First-principles data

According to r2SCAN+rVV10, the (101̄0) face of Fe₂Mg (#194) (4.1 Å film) has a density of electronic states g(E) within roughly 0.2 eV on either side of the Fermi level of 0.792 states/eV per atom, a DOS spin polarization near EF of -62.50 % and a maximum site-projected spin moment of 3.017 μB.

At the MS1 level, Sc₂Y₂CSb₂ (#139) shows a density of electronic states g(E) within roughly 0.2 eV on either side of the Fermi level of 0.868 states/eV per atom.

At the PBEsol level, the (110) surface of Ag8In2Sn (C2/m) (8.1 Å film) shows a density of electronic states g(E) within roughly 0.2 eV on either side of the Fermi level of 0.341 states/eV per atom.

At the HSE06 level, the (0001) face of Sc₃YMg₃ (#176) (13.1 Å film) shows a density of electronic states g(E) within roughly 0.2 eV on either side of the Fermi level of 1.244 states/eV per atom.

At the HSE06 level, the (100) face of VHf₄N₄ (#87) (10.3 Å film) shows a density of electronic states g(E) within roughly 0.2 eV on either side of the Fermi level of 0.288 states/eV per atom.

According to rMS-RPBEl, Pd₄InSb₃ (#44) has a density of electronic states g(E) within roughly 0.2 eV on either side of the Fermi level of 0.443 states/eV per atom.

At the PBEsol level, the (001) face of Ir₃Ti₄ (#2) (11.7 Å film) shows a density of electronic states g(E) within roughly 0.2 eV on either side of the Fermi level of 0.848 states/eV per atom.

According to HISS, the (101̄0) face of Sn₂ZnHf₆ (#189) (19.8 Å film) has a density of electronic states g(E) within roughly 0.2 eV on either side of the Fermi level of 0.617 states/eV per atom.